Calculated properties

Co at the Σ7 (21-30)[0001] symmetric tilt grain boundary in hcp Ru, substituting for Ru, 3.28 solute atoms per nm² by r2SCAN meta-GGA => shortest Co-Ru distance 2.35 Å, Bader charge of the Co solute 0.17 e, expansion normal to the boundary, relative to the clean one -0.15 Å